First-principles data

| compound | system | theory | remark | built-in voltage (top electron barrier minus bottom, at zero displacement field) [V] |
|---|---|---|---|---|
| short-circuited Ru(0001)/Pca2_1-Hf0.5Zr0.5O2(111)/Ru(0001) heterostructure | 6 cation planes thick, ordered alloy, hcp Ru strained to fit the film, abrupt single-domain model, polarization counted from cubic fluorite, with Hf in place of all the outermost cations at its top interface | r2SCAN+rVV10 | not checked against measurements; such voltages were far off in lab checks, mostly with the wrong sign | -0.08 |
| metal-ferroelectric-metal stack of (001)-oriented P4mm PbZr0.5Ti0.5O3 and Pd(001) electrodes at zero bias | 16 cation planes thick, ending in (Zr,Ti)O2 below and PbO above, ordered alloy, fcc Pd strained to fit the film, single domain | TASK on r2SCAN+rVV10 geometries | not checked against measurements; sensitive to the k-mesh; sensitive to spin; an interface reacted; such voltages were far off in lab checks, mostly with the wrong sign | 0.81 |
| short-circuited Mo(110)/Pca2_1-HfO2(001)/Mo(110) heterostructure | 8 cation planes thick, bcc Mo strained to fit the film, abrupt single-domain model, polarization counted from cubic fluorite, with 1 O added for each outermost cation at its top interface | LDA on r2SCAN+rVV10 geometries | not checked against measurements; such voltages were far off in lab checks, mostly with the wrong sign | 0.00 |
| short-circuited Ru(0001)/Pca2_1-HfO2(111)/Ru(0001) heterostructure | 6 cation planes thick, hcp Ru strained to fit the film, abrupt single-domain model, polarization counted from cubic fluorite, with 1/2 O added and 1/2 H added for each outermost cation at its top interface | TASK on r2SCAN+rVV10 geometries | not checked against measurements; such voltages were far off in lab checks, mostly with the wrong sign | 0.27 |
| a shorted capacitor of polar (Pca21) Hf0.5Zr0.5O2 (001) between Ti-ended TiN(111) electrodes | 8 cation planes thick, ordered alloy, rock-salt TiN strained to fit the film, abrupt single-domain model, polarization counted from cubic fluorite, with W in place of all the outermost cations and 1 O added for each outermost cation at its top interface | PBEsol on r2SCAN+rVV10 geometries | not checked against measurements; sensitive to spin; such voltages were far off in lab checks, mostly with the wrong sign | 1.50 |
| short-circuited W(110)/Pca2_1-Hf0.5Zr0.5O2(001)/W(110) heterostructure | thickness: 8 cation planes, alloy: ordered, electrodes: bcc W strained to the film, model: abrupt, single-domain, P reference: cubic fluorite, top interface: 1/2 added N per outermost cation | PBEsol on r2SCAN+rVV10 geometries | not checked against measurements; such voltages were far off in lab checks, mostly with the wrong sign | 0.04 |
| a shorted capacitor of wurtzite Al0.67Sc0.33N (0001) between Ti-ended TiN(111) electrodes | 8 cation planes thick, ordered alloy with zigzag chains of the rarer cation, rock-salt TiN strained to fit the film, abrupt single-domain model, with 1 N removed and 1 O added for each outermost cation at its top interface | LDA on r2SCAN+rVV10 geometries | not checked against measurements; the electrode is strained by up to 5.6%; a band edge is near the Fermi level in r2SCAN+rVV10, so carriers may spill into the film; such voltages were far off in lab checks, mostly with the wrong sign | -0.51 |
| short-circuited W(110)/Pca2_1-ZrO2(001)/W(110) heterostructure | 8 cation planes thick, bcc W strained to fit the film, abrupt single-domain model, polarization counted from cubic fluorite, with 1/2 H added for each outermost cation at its top interface | LDA on r2SCAN+rVV10 geometries | not checked against measurements; such voltages were far off in lab checks, mostly with the wrong sign | -0.09 |